Calculated properties

reaction Ir(acac)3* → Ir(CH3C(O)CC(CH3)O)(acac)2* + H* on Ir(111) precovered with 11.2 Al per nm², 1.61 nm² cell, acac: acetylacetonate
functional: r²SCAN+rVV10//rev-vdW-DF2
remark: the same calculation in rev-vdW-DF2 missed its lab check on clean surfaces' barriers; the surface itself rearranges; the layer rearranges into a higher form than its reference, and a lower one may exist; the search may have missed a lower arrangement of the layer
energy of the transition state relative to the gas-phase reactant: -2.79 eV
energy of the transition state less that on the clean surface, both relative to the gas: -0.23 eV

reaction Mo(CH2CHCH2)Cp(CO)2* → Mo(CH2CHCH2)(CO)2* + (Cp)* on Mo(110) precovered with 1.7 (Cp) per nm², lateral cell area: 1.75 nm²
functional: r²SCAN+rVV10//rev-vdW-DF2
remark: the same calculation in rev-vdW-DF2 missed its lab check on clean surfaces' barriers; a lower path may have been missed; only an estimate, as no saddle converged; DFT didn't follow the whole path
energy of the transition state relative to the gas-phase reactant: -2.90 eV

elementary step SiHCl3* + * → SiCl3* + H* on Ru(0001)
functional: RPBE//rev-vdW-DF2
remark: it probably has a faster way to split; the saddle is mainly another motion than the bond's breaking; the top lies below the separated reactants or products
energy of the transition state relative to the gas-phase reactant: 0.51 eV

the reaction SiCl3N(C(CH3)(NCH3))(CH3)* → SiCl2N(C(CH3)(NCH3))(CH3)* + Cl* on Si-terminated MnP-type RhSi(011) (axes b < a < c)
functional: optB88-vdW//rev-vdW-DF2
remark: the same calculation in rev-vdW-DF2 missed its lab check; the saddle is mainly another motion than the bond's breaking
energy of the transition state relative to the gas-phase reactant: -1.01 eV